First-principles data

C9H15NO7 [P21] was studied in r2SCAN+rVV10, where its energy spacing of the two uppermost valence bands equals 0.14 eV.
Within r2SCAN, Sc₃Cu₂ [#127] is found to have a Sc 3d electron count per atom (filled states) of 1.9, a centre of gravity of the occupied Sc 3d states with respect to the Fermi energy of -1.41 eV, a Cu 3d electron count per atom (filled states) of 9.7 and a centre of gravity of the occupied Cu 3d states with respect to the Fermi energy of -3.42 eV.
LuRhIn [#62] was studied in r2SCAN, where its average atomic basin volume of lutetium from Bader analysis equals 15.4 Å³, its average atomic basin volume of rhodium from Bader analysis equals 24.7 Å³ and its average atomic basin volume of indium from Bader analysis equals 20.7 Å³.
Mg₆FeO₈ [#225] was studied in r2SCAN+U, where its ratio of bulk modulus to shear modulus equals 1.37, its longitudinal sound velocity equals 8.97 km s⁻¹, its transverse acoustic velocity equals 5.46 km s⁻¹, its v_m equals 6.03 km s⁻¹, its Debye temperature T_D equals 841 K and its κ_L,min equals 2.4 W/m-K.